Computed values

At the r2SCAN on HSE06 geometries level, Rh on Si's site in beta-Si3N4 [P63/m] (charge 0, spin 1/2, about Cs symmetry, nucleus: Rh with 4 N at 1.84 to 2.00 Å, part of the defect and with the most spin) (remark: transition-metal guests' couplings missed their lab check; the orbital term is left out, and may be large) shows an isotropic ¹⁰³Rh hyperfine coupling a of 33.7 MHz and an axial ¹⁰³Rh hyperfine coupling b (A∥ = a + 2b) of 14.4 MHz. According to DD-PBE0 on HSE06 geometries, Rh on Zn's site in wurtzite ZnO [P63mc] (charge +1, spin 1, about C3v symmetry, nucleus: Rh with 5 O at 2.04 to 2.08 Å, part of the defect and with the most spin) (remark: transition-metal guests' couplings missed their lab check; the orbital term is left out, and may be large) has an isotropic ¹⁰³Rh hyperfine coupling a of 55.0 MHz and an axial ¹⁰³Rh hyperfine coupling b (A∥ = a + 2b) of 24.7 MHz.